Simulation summary

Formula & Case & Theory & Result \\
\hline
aqueous [Pd(C2H7NO)(H2O)2]²⁺ & square planar, singlet, ligand bound by 1 alcohol OH and 1 amine N, protonated at coordinated alcohol O; ligand, in any protonation state: ethanolamine & B3LYP-D4/C-PCM with no outer waters & oxygen–hydrogen bond length for the most positive hydrogen 0.975 Å; zero point energy E_ZP 404.3 kJ/mol; CN(Pd) 4 \\
aqueous [Pd(OH)3(H2O)]⁻ ion & singlet, square-planar structure & B3LYP-D4/C-PCM with no outer waters & oxygen–hydrogen bond length for the most positive hydrogen 0.972 Å; zero point energy E_ZP 164.1 kJ/mol; CN(Pd) 4 \\
[MoO(OH)(H2O)4]2+ in water & distorted O_h, 2S+1 = 2 & B3LYP-D4/C-PCM with no outer waters & oxygen–hydrogen bond length for the most positive hydrogen 0.975 Å; zero point energy E_ZP 304.8 kJ/mol; CN(Mo) 6 \\
C6H6NO2⁺(aq) & singlet, protonated at carboxyl O and ring N; ligand, in any protonation state: picolinate & B3LYP-D4/C-PCM with no outer waters & oxygen–hydrogen bond length for the most positive hydrogen 0.978 Å; zero point energy E_ZP 306.9 kJ/mol \\
aqueous [SnF5(OH)]²⁻ ion & singlet state, octahedral geometry & B3LYP-D4/C-PCM with no outer waters & oxygen–hydrogen bond length for the most positive hydrogen 0.970 Å; zero point energy E_ZP 55.9 kJ/mol; CN(Sn) 6 \\
aqueous [Hf(C10H12N2O8)(H2O)2] complex & dodecahedral, singlet, ligand bound by 2 amine N and 4 carboxyl O; ligand, in any protonation state: ethylenediaminetetraacetate & B3LYP-D4/C-PCM with no outer waters & oxygen–hydrogen bond length for the most positive hydrogen 0.972 Å; zero point energy E_ZP 758.1 kJ/mol; CN(Hf) 8 \\
aqueous [TiO(C2H3O2)(H2O)4]⁺ & distorted pentagonal bipyramidal, singlet, ligand bound by 2 carboxyl O; ligand, in any protonation state: acetate & B3LYP-D4/C-PCM with no outer waters & oxygen–hydrogen bond length for the most positive hydrogen 0.972 Å; zero point energy E_ZP 402.5 kJ/mol; CN(Ti) 7 \\
aqueous [Co(H3SiO4)(OH)(H2O)4] complex & octahedral, quartet, ligand bound by 1 O, protonated at O ×3; ligand, in any protonation state: silicate & B3LYP-D4/C-PCM with no outer waters & oxygen–hydrogen bond length for the most positive hydrogen 0.971 Å; zero point energy E_ZP 412.9 kJ/mol; CN(Co) 6 \\